First-principles data

CrCTe [Pmn21], N substituting for C, 25% N / RPBE / N(E) within ~0.4 eV of EF: 0.385 states/eV per atom / spin polarization near EF: 66.06 % / total spin moment ms of the cell: 9.851 μB / maximum spin magnetic moment on a single atom: 2.798 μB
IrRh2Al3 [Cmmm], neutral carbon interstitial (C_i), 24-atom supercell / PBE (remark: doubtful) / N(E) within ~0.4 eV of EF: 0.382 states/eV per atom
zirconium(III) bromide (ZrBr3) [P63/mcm], neutral zirconium-site vacancy (VZr), 24-atom supercell / LDA (remark: doubtful: the average over energy may be far from the value at the Fermi level itself, and can even change the other way) / N(E) within ~0.4 eV of EF: 0.026 states/eV per atom
TaSiAs [P4/nmm], neutral Si vacancy, 24-atom cell / LDA / N(E) within ~0.4 eV of EF: 0.316 states/eV per atom
TaNbCr4 [F-43m], substitutional zirconium impurity at the tantalum site (ZrTa), sublattice concentration 1/4 / PBEsol / N(E) within ~0.4 eV of EF: 1.028 states/eV per atom
Mo2Pt4NiSi5 [Pm] / PBEsol / N(E) within ~0.4 eV of EF: 0.464 states/eV per atom
WVS4 [C2/m] / optB88-vdW / N(E) within ~0.4 eV of EF: 0.449 states/eV per atom
Mo2AlC MAX phase [P63/mmc], neutral Al vacancy, 32-atom cell / WC / N(E) within ~0.4 eV of EF: 0.556 states/eV per atom
CaCo2P2 [I4/mmm], neutral P vacancy, 25-atom cell / PBE / N(E) within ~0.4 eV of EF: 0.684 states/eV per atom / spin polarization near EF: 12.67 % / total spin moment ms of the cell: 3.388 μB / maximum spin magnetic moment on a single atom: 0.457 μB
TaMoC2 [P-6m2], O substituting for C, 1 in 24 / PBE / N(E) within ~0.4 eV of EF: 0.460 states/eV per atom
FeCoNi [I4mm], substitutional zinc impurity at the nickel site (ZnNi), doped with 20% zinc / r²SCAN / N(E) within ~0.4 eV of EF: 0.713 states/eV per atom / spin polarization near EF: -61.17 % / total spin moment ms of the cell: 24.75 μB / maximum spin magnetic moment on a single atom: 2.812 μB
ZrNbO4 [P-4m2] / SCAN (remark: doubtful) / N(E) within ~0.4 eV of EF: 0.502 states/eV per atom
TaNb2N3 [P-6m2], neutral nitrogen-site vacancy (VN) (next to 6 Nb), +1.5% biaxial strain in the (0001) plane, 24-atom supercell / PBEsol / N(E) within ~0.4 eV of EF: 0.339 states/eV per atom
Ti6NbN7 [R-3m] / r²SCAN / N(E) within ~0.4 eV of EF: 0.415 states/eV per atom
LaMn2Ge2 [I4/mmm], neutral Ge vacancy, 25-atom cell / PBE / N(E) within ~0.4 eV of EF: 0.819 states/eV per atom / spin polarization near EF: -26.17 % / total spin moment ms of the cell: 23.2 μB / maximum spin magnetic moment on a single atom: 2.754 μB
AgCuAu3Sn3 [Pm], neutral gold-site vacancy (VAu) (site 2 of 3), 32-atom supercell / PBE / N(E) within ~0.4 eV of EF: 0.451 states/eV per atom
ReMoO6 [P4/nmm] / r²SCAN+SOC / N(E) within ~0.4 eV of EF: 0.173 states/eV per atom
Hf2SSeTe2 [P3m1], As substituting for S, 1 in 4 / optB88-vdW / N(E) within ~0.4 eV of EF: 0.206 states/eV per atom
ScInGe2Sb2Te8 [R3m] / LDA (VWN) / N(E) within ~0.4 eV of EF: 0.241 states/eV per atom
Ge3C [P3m1], substitutional silicon impurity at the germanium site (SiGe) (site 6 of 6), sublattice concentration 1/24 / PBE+D3(BJ) (remark: doubtful) / N(E) within ~0.4 eV of EF: 0.148 states/eV per atom
PtNi2 [P-3m1], Al substituting for Ni, 12.5% Al / PBEsol / N(E) within ~0.4 eV of EF: 1.201 states/eV per atom / spin polarization near EF: -46.05 % / total spin moment ms of the cell: 4.048 μB / maximum spin magnetic moment on a single atom: 0.634 μB
Ni3Sn [P63/mmc] / PBE / N(E) within ~0.4 eV of EF: 0.759 states/eV per atom
CsCl-type cobalt monoaluminide, neutral cobalt-on-aluminum antisite defect (CoAl), 32-atom supercell / PBE / N(E) within ~0.4 eV of EF: 0.599 states/eV per atom / spin polarization near EF: -9.89 % / total spin moment ms of the cell: 3.318 μB / maximum spin magnetic moment on a single atom: 1.577 μB
CoNiSi4 [R-3m], Ge substituting for Si (4-fold site), 25% Ge / PBEsol / N(E) within ~0.4 eV of EF: 0.223 states/eV per atom